Simulation summary

Task: estimate the r2SCAN with spin-orbit coupling, self-consistent result for Fe$_5$Co$_4$ (I4/mmm, tetragonal).
Answer: self-consistent anisotropy constant K in r2SCAN 0.34 MJ/m³ and self-consistent anisotropy energy per magnetic atom in r2SCAN 0.024 meV

Q: What does r2SCAN with spin-orbit coupling, self-consistent give for YMnSi (P4/nmm)?
A: The self-consistent anisotropy constant K in r2SCAN is 0.34 MJ/m³ and the self-consistent anisotropy energy per magnetic atom in r2SCAN is 0.122 meV.

Q: What does r2SCAN with spin-orbit coupling, self-consistent give for Mn$_3$Fe$_2$Si$_3$ (P6$_3$/mcm, hexagonal)?
A: The self-consistent anisotropy constant K in r2SCAN is -0.136 MJ/m³ and the self-consistent anisotropy energy per magnetic atom in r2SCAN is -0.017 meV.